DFT results

Within optB86b-vdW, the Hf-Re-Mn compound Hf₂ReMn₃ (space group R3̄m) is found to have an E_f of -0.34 eV/atom. AgCu (space group R-3m) was studied in DFT-HSE06 (remark: doubtful: it includes the strain energy of another functional's geometry), where its E_f equals 0.10 eV/atom. Within PET-MAD-S 1.6 (machine-learned potential), CuGa₂SbSe₂ (space group I4̄m2) is found to have an E_f of -0.41 eV/atom. the Ca-Co-Pd-Zn compound Ca₂CoPdZn (space group Imm2) was studied in vdW-DF2 (remark: doubtful: it includes the strain energy of another functional's geometry), where its E_f equals -0.43 eV/atom. the Sc-Hf-Ag compound Sc₅HfAg₄ (space group P4/mmm) was studied in vdW-DF-cx (remark: doubtful: it includes the strain energy of another functional's geometry), where its E_f equals -0.23 eV/atom. Within BLYP, Ca2VO4 (space group Pbam) (spins ferromagnetic) (remark: doubtful: it includes the strain energy of another functional's geometry) is found to have an E_f of -3.10 eV/atom. In experiments on CaAl2 (Fd-3m), the formation enthalpy is -100 kJ/mol. CaAl2 (space group R-3m) was studied in DFT-HSE06 (remark: doubtful: it includes the strain energy of another functional's geometry), where its E_f equals 0.05 eV/atom. Within DFT-HSE06, the V-W-Mo compound V₃W₆Mo₂ (space group C2/m) is found to have an E_f of -0.10 eV/atom. Sr₃HgSb₂O₉ (space group P3̄m1) was studied in DFT (LDA) (remark: doubtful: it includes the strain energy of another functional's geometry), where its E_f equals -2.27 eV/atom. N₂S₃O₂ (space group C2/c) was studied in DFT (LDA) (remark: doubtful: it includes the strain energy of another functional's geometry), where its E_f equals -0.41 eV/atom. Experiment gives Cu3Al (phase not stated) a formation enthalpy of -16.8 kcal/mol (298 K). Cu3Al (space group P63/mmc) was studied in RPA@r2SCAN, where its E_f equals -0.18 eV/atom. Within vdW-DF2, the Cr-Fe-Rh compound CrFe₄Rh (space group F4̄3m) (remark: doubtful: it includes the strain energy of another functional's geometry) is found to have an E_f of 0.12 eV/atom. Sr2Li2STeF2 (space group P4mm) was studied in DFT (LDA), where its E_f equals -2.56 eV/atom. the Cr-V-Al compound CrVAl (space group I4mm) was studied in RPA@PBEsol (remark: doubtful: it includes the strain energy of another functional's geometry), where its E_f equals -0.17 eV/atom. Co₅B₂ (cobalt boride) (space group Cmmm) was studied in DFT-PBEsol, where its E_f equals -0.14 eV/atom. Within DFT-r2SCAN, Pb₂Cd₃S₃Se₂ (space group R3m) is found to have an E_f of -0.63 eV/atom.